DFT results

Crystal, Space group, Theory, Calculated minimum vertical band gap [eV]
K2NbO6Ta, P4/mmm, HSE06 hybrid DFT, 3.313
MgSe2Zn, P3m1, PBE0@PBE, 3.373